Computed values

We ran r2SCAN+rVV10 on hexanethiol adsorbed on a-SiO2 slab with 4.1 surface OH per nm² (1.45 nm² periodic slab model) (remark: one patch of a glass that a learned potential made; the slab has a lower form) and found that its minimum S(molecule)–H(surface) distance is 2.21 angstrom and its sum of the Bader net atomic charges over the adsorbed molecule is 0.10 e.